First-principles data

1. MgScPtCu (space group F-43m), neutral vacancy on the Cu sublattice (V_{Cu}), 32-atom cell: PBEsol density of states within about 0.4 eV of the Fermi level 0.591 states/eV per atom